Task: estimate the HSE06 hybrid DFT result for CrK2RbH6 (Fm-3m).
Answer: calculated bandgap 4.8 eV

Q: What does r2SCAN+U give for GaMnBaF7 (C2/c)?
A: The first-order pressure coefficient of the electronic gap is -2.1 meV/GPa, the calculated band gap volume deformation potential is 0.15 eV, the calculated direct band gap deformation potential ∂E_g,dir/∂ln V is 0.21 eV, the volume scaling exponent of the magnetic moment is 0.02 and the bulk modulus is 70.7 GPa.

Task: estimate the r2SCAN meta-GGA result for InRh5Mg2Si2 (P4/mbm).
Answer: real part of the relative permittivity at 633 nm -3.8 and imaginary part of the dielectric constant at a wavelength of 633 nm 17

Task: estimate the r2SCAN meta-GGA result for SrP2O6 (strontium metaphosphate) (P21/c).
Answer: first-order pressure coefficient of the electronic gap 68.7 meV/GPa, calculated band gap volume deformation potential -3.37 eV, calculated direct band gap deformation potential ∂E_g,dir/∂ln V -3.30 eV and bulk modulus 49.0 GPa

Q: What does r2SCAN meta-GGA give for Ta4ZnSi (P4/mcc)?
A: The K_0 is 213 GPa.

Q: What does HSE06 hybrid DFT give for Hf2Zr3P2Te4 (R-3m)?
A: The calculated bandgap is 0.0 eV.

Task: estimate the r2SCAN meta-GGA result for Sc4BSeS2 (I-4m2).
Answer: sulfur 3p occupation number per atom 4.8 and DOS-weighted average of E − E_F over occupied S 3p states -4.99 eV

Q: What does r2SCAN meta-GGA give for Ag3PdSc10 (P63/mmc)?
A: The unscreened plasma energy of the conduction electrons is 1.39 eV, the smallest principal value of unscreened ħω_p is 0.88 eV, the energy of the lowest plasmon mode is 12.22 eV, the localised surface plasmon Q factor (−ε_1/ε_2) for 633 nm light is 0.12, the total solar absorptance of an opaque surface is 43 % and the light transmittance τ_v of a 10 nm layer is 27 %.